Simulation summary

| formula | symmetry | case | theory | remark | result |
|---|---|---|---|---|---|
| CoAuIn₂Al₂ (112̄0) | No. 166 | 8.4 Å thick | r2SCAN meta-GGA | doubtful | density of states within about 0.2 eV of the Fermi level 0.565 states/eV per atom |
| In2GaTe3 | P-3m1 | neutral Te-on-In antisite, 24-atom cell | DFT (PBEsol) | - | density of states within about 0.4 eV of the Fermi level 0.433 states/eV per atom |
| θ-CuGa₂ | No. 123 | V_{Ga}⁰ center, simulation box of 24 atoms | DFT (PBEsol) | - | density of states within about 0.4 eV of the Fermi level 0.310 states/eV per atom |
| CoCuSn₂ (101̄0) | No. 164 | 13.8 Å thick | DFT (PBEsol) | - | surface energy 1.25 J/m2 |
| InGa2N3 | P63mc | - | HSE06@PBE | - | calculated widest gap near the Fermi level 1.649 eV; calculated gap between filled and empty levels 1.649 eV |
| Ge₃BrI₅ | No. 156 | In_{Ge} center (site 2 of 3), 8.33% In-doped | DFT-LDA | doubtful: the moment doesn't fit the electron count, so bands are partly filled on this k-mesh | calculated widest gap near the Fermi level 0.528 eV; calculated gap between filled and empty levels 0.000 eV |
| Nb8CN7 | P-3m1 | neutral N vacancy (site 2 of 3), 32-atom cell | DFT (PBE) | - | density of states within about 0.4 eV of the Fermi level 0.353 states/eV per atom |
| Cu3Au-type MnPt₃ | - | - | MACE-MPA-0 (machine-learned potential) | - | formation energy -0.38 eV/atom |